Computed values

[r2SCAN+rVV10] (111) slab in vacuum with 3 cation layers cut from bulk rhombohedral HfO₂ (space group R3), indexed on a 5.1 × 5.1 × 5.1 Å cell, bare, faces named by its polarization as cut (remark: not checked against measurements; the film left that phase as it relaxed, and what it became depends on the search): eff. coordination no., cation layer 1 from the positive-polarization side = 6.5, eff. coordination no., cation layer 2 from the positive-polarization side = 7.5, eff. coordination no., cation layer 3 from the positive-polarization side = 6.5
[r2SCAN+rVV10] free-standing (110) slab of polar orthorhombic (Pca21) Hf₀.₅Zr₀.₅O₂ with 8 cation layers, polar axis c, Hf and Zr in alternate planes, with 1 HCl taken up on each face per 37 Å² cell (remark: not checked against measurements): ECoN in cation layer 1 from the surface (mean of both sides) = 5.9, ECoN in cation layer 2 from the surface (mean of both sides) = 6.6, ECoN in cation layer 3 from the surface (mean of both sides) = 6.8, ECoN in cation layer 4 from the surface (mean of both sides) = 6.8